rhombohedral magnesium cadmium zinc oxide (MgCdZn$_2$O$_4$) (space group R3m, #160) / PBEsol (remark: without LO-TO splitting) / ω$_{max}$(Γ) 596 cm-1
monoclinic barium yttrium zirconium oxide (Ba$_2$YZrO$_6$) (space group C2/m, #12), +1.5% biaxial strain in the (010) plane / r2SCAN / maximum first-shell bond length around zirconium 2.124 Å / strain along the (010) plane normal -1.163 %